Simulation summary

compound	case	method	remark	result
P6₃mc phase of InN with 1.39% of its indium atoms replaced by carbon (4.5×10²⁰ cm⁻³)	periodic charge-neutral dopants, lattice of the undoped crystal from r2SCAN, site point group m, no spin-orbit coupling	LAK on r2SCAN geometries	the same calculation in HSE06 missed its lab check	calculated energy gap change due to doping, between the band edges of host character -0.051 eV
SiGe (F-43m) with V replacing 1.56% of the Si atoms (3.7×10²⁰ cm⁻³)	periodically doped ordered alloy, neutral impurities, r2SCAN cell parameters from before doping, excluding SOC	TASK on r2SCAN geometries	the same calculation in HSE06 missed its lab check	calculated energy gap change due to doping, between the band edges of host character 0.040 eV
rutile GeO₂ (P42/mnm) doped with Mo on 2.08% of the Ge sites (7.5×10²⁰ cm⁻³)	periodic dopants in charge state q = 0, undoped lattice parameters from r2SCAN, w/o SOC	TASK on r2SCAN geometries	not checked against measurements; other states lie between the host-like edges	calculated energy gap change due to doping, between the band edges of host character 0.106 eV
aluminum-doped 4H-SiC (P6_3mc) with [Al_C] = 3.8×10²⁰ cm⁻³ (0.781% of that sublattice)	r2SCAN cell dimensions of the dopant-free crystal, periodic neutral dopants, k site 4-fold coordinated by Si, local point group 3m, spin-orbit effects excluded	LAK on r2SCAN geometries	not checked against measurements; another form is close in energy, and other methods may prefer it	calculated energy gap change due to doping, between the band edges of host character 0.053 eV
CdTe (F-43m) with Br replacing 6.25% of the Te atoms (9.0×10²⁰ cm⁻³)	ordered doping with neutral centers, lattice parameters constrained to undoped r2SCAN+rVV10 values, excluding spin-orbit coupling	LAK on r2SCAN geometries	the same calculation in HSE06 missed its lab check	calculated energy gap change due to doping, between the band edges of host character -0.097 eV
β-Ga2O3 (C2/m) with Mn on 4.17% of the Ga sites (1.6×10²¹ cm⁻³)	periodic array of neutral dopants, site beside 6 O, at the undoped r2SCAN lattice, site symmetry m, no spin-orbit coupling	HSE06 on r2SCAN geometries	not checked against measurements; another form is close in energy, and other methods may prefer it; other states lie between the host-like edges	calculated energy gap change due to doping, between the band edges of host character 0.105 eV; calculated lowest unoccupied minus highest occupied band energy in the doped supercell over the k-point set 2.674 eV
InAlP₂, P-4m2 phase, with 1.56% of P replaced by Si (3.4 × 10^20 cm^-3)	periodically doped ordered alloy, neutral impurities, r2SCAN cell parameters from before doping, excluding SOC	TASK on r2SCAN geometries	not checked against measurements; other states lie between the host-like edges; the band edge that is followed isn't the host's outermost in this method	calculated energy gap change due to doping, between the band edges of host character -0.037 eV
ZnTe (F-43m) with Na replacing 1.56% of the Zn atoms (2.8×10²⁰ cm⁻³)	ordered doping with neutral centers, lattice parameters constrained to undoped r2SCAN+rVV10 values, excluding spin-orbit coupling	TASK on r2SCAN geometries	the same calculation in HSE06 missed its lab check	calculated energy gap change due to doping, between the band edges of host character -0.019 eV
Si3Ge (P-4m2) with In on 3.12% of the Ge sites (3.8×10²⁰ cm⁻³)	ordered alloy, periodic array of neutral dopants, at the undoped r2SCAN lattice, no spin-orbit coupling	HSE06 on r2SCAN geometries	this method missed its lab check	calculated energy gap change due to doping, between the band edges of host character -0.130 eV
heavily doped Ge (Fd-3m) with Se substituting for 1.56% of the host atoms (6.8×10²⁰ cm⁻³)	regularly spaced neutral dopants, constrained to the pristine r2SCAN cell, no SO coupling, CBM assigned to the L point	r²SCAN	not checked against measurements; the band edge that is followed isn't the host's outermost in this method; its carriers are neither clearly free nor bound	calculated energy gap change due to doping, between the band edges of host character -0.010 eV
2H-WS2 (P63/mmc) with F on 2.08% of the S sites (7.7×10²⁰ cm⁻³)	bulk layered crystal, periodic array of neutral dopants, at the undoped r2SCAN+rVV10 lattice, site symmetry m, no spin-orbit coupling	TASK on r2SCAN+rVV10 geometries	not checked against measurements; another form is close in energy, and other methods may prefer it; other states lie between the host-like edges	calculated energy gap change due to doping, between the band edges of host character 0.014 eV